First-principles data

DFT-r2SCAN run on AlSiP (P3m1), -3% uniaxial strain along [0001] finished: lattice constant a = 3.883 Å, lattice constant c = 9.234 Å, density = 2.370 g/cm³, mean distance to the nearest neighbour = 2.312 Å, shortest distance from Al to its first shell of neighbours = 2.314 Å, longest distance from Al to its first shell of neighbours = 2.425 Å
DFT-r2SCAN run on V3Cu2 (I4/mmm), at 3 GPa finished: lattice constant a = 2.996 Å, lattice constant c = 13.77 Å, density = 7.526 g/cm³, mean distance to the nearest neighbour = 2.504 Å, shortest distance from V to its first shell of neighbours = 2.529 Å, longest distance from V to its first shell of neighbours = 2.996 Å